DFT results

Cu2 Hf1 Te4 Zn1 [P-42m, no. 111] by r2SCAN+rVV10 -> B$_0$ 34 GPa
Cu2 K2 O9 Se3 [C2/m, no. 12] by r2SCAN+U -> B$_0$ 55 GPa
As3 Ba4 [I-43d, no. 220] by DFT (LDA) -> B$_0$ 38 GPa
Ru1 Tc1 Y1 [Cmcm, no. 63] by DFT (r2SCAN) -> B$_0$ 175 GPa
In1 Mg1 Sb1 [P4/nmm, no. 129] by r2SCAN+rVV10 -> B$_0$ 35 GPa
As1 La1 Mg1 O1 [P4/nmm, no. 129] by DFT (r2SCAN) -> B$_0$ 68 GPa
S8 Sc7 [Fm-3m, no. 225] by DFT (r2SCAN) -> B$_0$ 93 GPa
Ca1 Ge1 N2 [Pca2$_1$, no. 29] by DFT (r2SCAN) -> B$_0$ 132 GPa
Ba1 Ge2 Te5 [Fd-3m, no. 227] by r2SCAN+rVV10 -> B$_0$ 24 GPa
MgNi3O7 [R-3] by r2SCAN+U -> B$_0$ 114 GPa
Ce1 O8 Sr1 V2 [I-4, no. 82], spin-unpolarized by r2SCAN+U -> B$_0$ 127 GPa
O8 Ta3 V1 [Cmmm, no. 65] by DFT (r2SCAN) -> B$_0$ 236 GPa
C1 Mg2 N7 Zr6 [Fm-3m, no. 225] by DFT (r2SCAN) -> B$_0$ 240 GPa
Ge1 Se1 Sn1 Te1 [R3m, no. 160] by r2SCAN+rVV10 -> B$_0$ 36 GPa
Cs2 Mg3 O16 W4 [I-42d, no. 122] by r2SCAN+U -> B$_0$ 15 GPa
K2 Na1 S4 Sb1 [I-42m, no. 121] by r2SCAN+rVV10 -> B$_0$ 22 GPa
Sr2Rh5B4 [Cmmm] by DFT (PBEsol) -> B$_0$ 158 GPa
Ge2 Ir2 Li1 Sn1 [P6$_3$/mmc, no. 194] by DFT (PBEsol) -> B$_0$ 156 GPa
Cu2 Ge1 Mg2 Sn1 [P-4m2, no. 115] by r2SCAN+rVV10 -> B$_0$ 80 GPa
In1 Lu1 N2 [R-3m, no. 166] by r2SCAN+rVV10 -> B$_0$ 191 GPa
I1 Te2 W1 [Pmmn, no. 59] by r2SCAN+rVV10 -> B$_0$ 34 GPa
Cs4 Hf3 O9 [P-1, no. 2] by DFT (r2SCAN) -> B$_0$ 44 GPa
Cs2 Na1 Sb3 Sn3 [P3m1, no. 156] by r2SCAN+rVV10 -> B$_0$ 26 GPa
Ba3 Ge4 Si2 [P31m, no. 157] by DFT (r2SCAN) -> B$_0$ 49 GPa